{"compound": "substrate-free ZrO₂ film 5 cation layers thick, cut parallel to the (101) plane of the tetragonal P42/nmc crystal", "system": "Miller indices refer to a 3.6 × 3.6 × 5.2 Å cell, 4 O per 45 Å² cell on each surface replaced by 2 F each", "method": "r2SCAN+rVV10", "remark": "not checked against measurements; it may have no barrier to the lower form; only metastable", "average bond length d_avg of F at the surface (cation coordination number 1) [Å]": 1.87, "mean net atomic charge from Bader analysis for surface fluorine bound to 1 cation [e]": -0.64, "average surface M–F_2c bond length [Å]": 2.17, "mean QTAIM charge of surface F with 2 nearest-neighbour cations [e]": -0.76, "average surface M–F_3c bond length [Å]": 2.27, "mean QTAIM charge of surface F with 3 nearest-neighbour cations [e]": -0.78}